First-principles data

With r2SCAN meta-GGA, we obtain for Ca2BiZrO6 (R3) a zz component of the Bi electric-field-gradient tensor in its principal axis system of 6.81 ×10²¹ V/m², a Bi quadrupolar asymmetry parameter η<sub>Q</sub> of 0.00, an unsigned quadrupole coupling constant (QCC) of Bi of 69.5 MHz, a highest NQR transition frequency for Bi of 11.6 MHz, a zz component of the Zr electric-field-gradient tensor in its principal axis system of 2.45 ×10²¹ V/m² and a Zr quadrupolar asymmetry parameter η<sub>Q</sub> of 0.00.